DFT results

1. Lu7AgGe4O20 (C2/c): DFT-r2SCAN net magnetic moment μ 0.00 μB/atom
2. Co7Al22O40 (cobalt aluminum oxide) (#5): DFT-r2SCAN (remark: the magnetic order is undecided) net magnetic moment μ 0.04 μB/atom
3. intermetallic NiCu5Al4 (#166): DFT-r2SCAN net magnetic moment μ 0.00 μB/atom
4. Gd3Al4SiO11N (#22): DFT-r2SCAN (remark: the magnetic order is undecided) net magnetic moment μ 0.17 μB/atom
5. Mg13NbV6F40 (magnesium niobium vanadium fluoride) (#47): r2SCAN+U (remark: the magnetic order is undecided) net magnetic moment μ 0.05 μB/atom
6. La4YAu2Bi (I4/mcm): r2SCAN+rVV10 net magnetic moment μ 0.11 μB/atom
7. AuIn7Ga24P32 (gold indium gallium phosphide) (#111): r2SCANh net magnetic moment μ 0.00 μB/atom
8. SnGe4O(AsO4)6 (#148): r2SCAN+rVV10 net magnetic moment μ 0.00 μB/atom
9. ordered ScAs0.5P0.5 (#166): DFT (LDA) net magnetic moment μ 0.00 μB/atom
10. Sr2ScV2O9 (P21/m): DFT-r2SCAN (remark: the magnetic order is undecided) net magnetic moment μ 0.07 μB/atom
11. Zr2CuSi2AsTe (P4/nmm): r2SCAN+rVV10 net magnetic moment μ 0.00 μB/atom
12. Zr2TaC2N (#164): DFT-r2SCAN net magnetic moment μ 0.00 μB/atom